Ti2RhN in R-3m, C substituting for N, 1 in 7 by PET-OMat-S (machine-learned potential) → substitution energy 1.78 eV
SrTcO3, (110)-cut slab, thickness t ≈ 10 Å (ordered-cell indices), Se substitution at the outermost O sites by r2SCAN → calculated band gap 0.28 eV
Sr2Zn2GeSn in P-6m2, Si dopant on a Ge site (SiGe), sublattice concentration 1/4 by r2SCAN → substitution energy 0.39 eV
NaCaVO4 in Cmcm, Zr dopant on a vanadium site (Zr_V), sublattice concentration 1/4 by r2SCAN (remark: doubtful) → substitution energy 1.93 eV
TiTa2Se4 in C2/m, (010) surface plane, 8.5 Å thin film by HISS → ionization energy 4.71 eV
Li2BrI in Cm by r2SCAN → calculated smallest direct gap 4.909 eV
Y2Rh2Zn in C2/c by PBEsol (remark: without LO-TO splitting) → highest zone-center phonon frequency 237 cm-1
Mo3Ru5 in P-6m2 by r2SCAN → density of states within about 0.4 eV of the Fermi level 0.913 states/eV per atom
Ga3AlN4 in Fmm2 by HSE06 → calculated widest gap near the Fermi level 3.611 eV, calculated gap between filled and empty levels 3.611 eV; vs expt.: Al0.25Ga0.75N (alloy, amorphous): optical gap = 4.1 eV (film, from transmission cutoff near 300 nm, UV-visible transmission)
ZrS2Br2, neutral antisite S on the Br sublattice (SBr) in a sheet, 30-atom simulation cell, with respect to the elemental phases by PBEsol → formation energy 1.94 eV
TiMo3S2Te6 in P3m1, Bi dopant on a Te site (BiTe) (site 1 of 6), sublattice concentration 1/24 by OFR2 (remark: doubtful: it includes the strain energy of another functional's geometry) → substitution energy 0.91 eV
Ti4NbNi3Ge4 in Pm, neutral Ni-on-Ti antisite (next to 5 Ge), 24-atom cell by r2SCAN → mean outward shift of the defect site's first shell of neighbours -0.081 Å, largest shift of a host atom 0.099 Å
Zr3AlC2 MAX phase, Si dopant on a C site (SiC), sublattice concentration 1/16 by r2SCAN → lattice constant a 3.363 Å, lattice constant c 19.97 Å, mean distance from the doped site to its 6 nearest neighbours 2.490 Å, change in volume per atom 1.845 %
MgLa2IrO6 in P21/c, (010) surface, 5.6 Å film by MACE-MPA-0 (machine-learned potential) → surface energy 1.08 J/m2
LiSc2NbO6 in R3, Co dopant on a Li site (CoLi), sublattice concentration 1/4 by AK13 → net spin moment of the cell 2 μB, largest spin moment on one atom 2.048 μB
Sc3Cu2Al in P4/mmm, neutral antisite Al on the Cu sublattice (AlCu), 24-atom simulation cell, with respect to the elemental phases by r²SCAN-L (remark: doubtful: it includes the strain energy of another functional's geometry) → formation energy -0.29 eV